Calculated properties

We ran PBE+D3(BJ) on the (11-20) surface of NaLaO2 (space group R-3m) (5.4 Å film) and found that its electron affinity is 1.59 eV.

When a (11-20) slab of trigonal InGaAs2 (space group P3m1) (film thickness 6.2 Å) is calculated with DFT-PBEsol, the electron affinity is 4.45 eV.

When a (100) slab of tetragonal Ca2As (space group I4/mmm) (film thickness 4.6 Å) is calculated with DFT-PBE, the electron affinity is 2.33 eV.

We ran DFT-PBE on a (001) slab of orthorhombic CsAgCl2 (film thickness 8.7 Å) and found that its electron affinity is 2.75 eV.

When the (11-20) surface of GaAlAsSb (space group P3m1) (6.3 Å film) is calculated with WC, the electron affinity is 4.46 eV.

When a two-dimensional crystal of tetragonal Bi2OS2 (space group P4/nmm) (layer count 1) is calculated with HSE06@PBE, the electron affinity is 3.92 eV.

We ran DFT-r2SCAN on a (001) slab of cubic HAlO2 (space group Pa-3) (film thickness 11.9 Å) and found that its electron affinity is 2.29 eV.

When a (11-20) slab of trigonal Al4N3P (space group P3m1) (film thickness 8.2 Å) is calculated with DFT-r2SCAN, the electron affinity is 3.19 eV.

We ran DFT (LDA) on a two-dimensional crystal of hexagonal GaSe (space group P-6m2) (3 ML) and found that its electron affinity is 4.17 eV. In the lab, GaSe (phase not stated) shows an electron affinity of 3.35 eV.

We ran revTPSS on a (110) slab of cubic InN (film thickness 5.4 Å) and found that its electron affinity is 4.49 eV. In the lab, InN (P63mc) shows an electron affinity of 5.8 eV (approximate value).

When a (010) slab of monoclinic TlBS3 (space group P21/c) (film thickness 11.8 Å) is calculated with DFT-PBEsol, the electron affinity is 2.94 eV.

We ran HSE06@PBE on the (11-20) surface of KBiS2 (space group R-3m) (10.2 Å film) and found that its electron affinity is 2.95 eV.